Computed values

Task: estimate the DFT (r2SCAN) result for the (10-11) surface of AlB2-type ZrB2 in P6/mmm (10.8 Å film).
Answer: average DOS within approximately ±0.2 eV of the Fermi level 0.256 states/eV per atom

Task: estimate the MS-PBEl result for YB2C (010) in Pbam (13.6 Å slab).
Answer: average DOS within approximately ±0.2 eV of the Fermi level 0.231 states/eV per atom

Q: What does hybrid DFT (HSE06) give for epsilon-Au3In (001) (10.3 Å slab)?
A: The average DOS within approximately ±0.2 eV of the Fermi level is 0.291 states/eV per atom.

Task: estimate the DFT-LDA result for the (11-20) surface of CoPtNi3 in R3m (5.1 Å film).
Answer: average DOS within approximately ±0.2 eV of the Fermi level 1.602 states/eV per atom, degree of spin polarisation around EF -82.48 % and largest local magnetic moment (spin contribution) 1.894 μB

Q: What does hybrid DFT (HSE06) give for MgY2Sc in P4mm?
A: The average DOS within approximately ±0.2 eV of the Fermi level is 0.960 states/eV per atom and the avg. Fermi velocity vF is 2.671 10⁵ m/s.

Task: estimate the rev-vdW-DF2 result for a (100) slab of Ba3Al2Sn2 (approximately 11 Å thick).
Answer: average DOS within approximately ±0.2 eV of the Fermi level 0.939 states/eV per atom

Q: What does DFT (r2SCAN) give for ordered Hf0.8Zr0.2Co in P4/mmm (remark: doubtful)?
A: The average DOS within approximately ±0.2 eV of the Fermi level is 0.460 states/eV per atom and the degree of spin polarisation around EF is 68.80 %.

Task: estimate the DFT (r2SCAN) result for CuZn3Ga (010) in Cmcm (11.5 Å slab) (remark: doubtful).
Answer: average DOS within approximately ±0.2 eV of the Fermi level 0.307 states/eV per atom

Task: estimate the BEEF-vdW result for Pt7Ni4 (100) in P-1 (9.1 Å slab).
Answer: average DOS within approximately ±0.2 eV of the Fermi level 1.499 states/eV per atom, degree of spin polarisation around EF -45.19 % and largest local magnetic moment (spin contribution) 0.839 μB

Task: estimate the DFT (r2SCAN) result for a (001) film of CaInF6 (about 13 Å thick).
Answer: average DOS within approximately ±0.2 eV of the Fermi level 2.052 states/eV per atom

Task: estimate the hybrid DFT (HSE06) result for InAl8 (001) in I4/mmm (8.0 Å slab) (remark: doubtful).
Answer: average DOS within approximately ±0.2 eV of the Fermi level 0.426 states/eV per atom

Task: estimate the DFT (PBEsol) result for WPd4Au in Pmmm.
Answer: average DOS within approximately ±0.2 eV of the Fermi level 0.559 states/eV per atom, GH 85.40 GPa, VRH-averaged elastic modulus E 227.3 GPa, Hill-averaged Poisson ratio 0.331, longitudinal sound velocity vl (polycrystalline) 4.761 km/s and transverse acoustic velocity vT in polycrystalline form 2.393 km/s